At the HSE06 on r²SCAN+rVV10 geometries level, Y-doped rocksalt Zn0.67Mg0.33O with Y on 12.5% of cation sites and charge-compensating cation vacancies on 6.25% (stress-free, one quasi-random Zn23Mg16Y6O48 cell) (remark: not checked against measurements) shows an E_VBM − E_VBM(wurtzite), aligned at the anions of 0.35 eV and a CBM relative to wurtzite CBM (aligned at the anions) of 0.67 eV.
At the rev-vdW-DF2//r²SCAN+rVV10 level, the reaction N-H* + N-Ti(OiPr)3* → (N)2Ti(OiPr)2* + iPrOH (later ligand exchange; following N-H* + Ti(OiPr)4 → N-Ti(OiPr)3* + iPrOH; the grafted Ti is bonded to one NH of the surface) on β-Si3N4(0001) with NH2 at 6.0 × 10¹⁴ cm⁻² and NH at 6.0 × 10¹⁴ cm⁻² (1.50 nm² cell) (remark: not checked against measurements; may be largely strain) shows an E(separated products) − E(initial state) of 1.46 eV, a reaction energy excluding product desorption of 0.87 eV and an E_des of the gas-phase product of 0.59 eV.
According to RPBE on r²SCAN geometries, indium diffusion via vacancies in Ti2AlN (space group P63/mmc) (on Al's site, paired with a vacancy of Al) (remark: not checked against measurements) has a solute–vacancy binding enthalpy at 0 K (positive when the pair is bound) of 0.15 eV.
According to HSE, a nearest-neighbor Si(Zr)–C(O) pair in monoclinic zirconium oxide (charge +1, spin 1/2, on the O site with 4 Zr at a mean 2.21 Å, about C1 symmetry, nucleus: C with 1 O at 1.43 Å, 1 Si at 1.86 Å and 2 Zr at 2.38 to 2.79 Å, part of the defect and with the most spin) (remark: this charge is never the stable one) has an A_iso(¹³C) of 101 MHz, a dipolar ¹³C hyperfine coupling constant T (A∥ = a_iso + 2T) of 67.7 MHz, a net spin within the atom's Voronoi cell of 0.727 electrons, a l = 0 projected spin population in the atom's PAW sphere of 0.027 electrons and an integrated p spin density inside the atomic PAW sphere of 0.364 electrons.